DFT results

Zr solute atom in the Σ7 (321)/[$\bar{1}$11] symmetric tilt GB in face-centred cubic Rh (ground-state solute position, one solute per 0.81 nm² of boundary) was studied in DFT (r2SCAN), where its shortest Zr-Rh distance from the solute equals 2.66 Å, its net Bader charge of the Zr solute equals 1.76 e and its atomic volume of the Zr solute (Voronoi) equals 15.5 Å³.
Within rev-vdW-DF2, an ordered monolayer of the carboxylic acid C13H26O2 (R-COOH → RCOO* + ½ H2, R = dodecyl) on bare CoSi2(111), ending in a Si-Co-Si trilayer (Γ = 5.47 molecules nm⁻², 2/cell) (remark: this kind of calculation missed its lab check; such changes were mostly too negative; includes a rearrangement of the surface) is found to have a coating-induced work function change of -1.93 eV.